DFT results

compound  space group  system  theory  net spin moment of the cell [μB]  largest spin moment on one atom [μB]
SnGe3Te4  Pm  boron on the germanium site (B_Ge) (site 2 of 3), 1 in 12  DFT (r2SCAN)  1  0.411